Computed values

According to DFT (r2SCAN), Ag₂AlBS₄ in No. 82 has a per-axis u_rms of Ag at T = 0 K of 5.3 pm and a per-axis u_rms of Ag at room temperature of 15.3 pm.

According to DFT (r2SCAN), Y₂HfO₅ in No. 62 (T = 600 K) has a median speed of the phonons responsible for heat conduction along the easiest heat-flow direction of 2.3 km/s and a median relaxation time τ of the heat carriers in the direction of maximum thermal conductivity of 3.6 ps.

At the DFT (r2SCAN) level, CuMg₂(AsO₄)₂ in No. 2 (T = 600 K) shows a single-grain lattice thermal conductivity κl (a axis, 100 nm grain) of 5.2 W/(m K), a b-axis lattice thermal conductivity of a single 100 nm grain of 4.1 W/(m K) and an intragrain lattice thermal conductivity along c for a grain size of 100 nm of 3.7 W/(m K).

According to HSE06+SOC, positive charge carriers (holes) in MgTe in No. 160 has a S (300 K, doping 1e+18 cm⁻³) of 546 uV/K, a S (300 K, doping 1e+19 cm⁻³) of 349 uV/K, a S (300 K, doping 1e+20 cm⁻³) of 164 uV/K and a S (300 K, doping 1e+21 cm⁻³) of 42 uV/K.